DFT results

Calculations on an unsupported (100) nanosheet comprising 6 cationic layers of orthorhombic Pbcn-ZrO2 (planes indexed using lattice constants 5.0, 5.6, 5.2 Å, after adsorption of 1 H2O on each face of the 29 Å² cell) with HSE06 on r2SCAN+rVV10 geometries (remark: not checked against measurements; the Pbcn crystal isn't quite a minimum; the bare film is only metastable; sensitive to the arrangement of H) yield an IP − IP_bare (each from the bulk valence band edge and averaged over both faces) of -0.59 eV.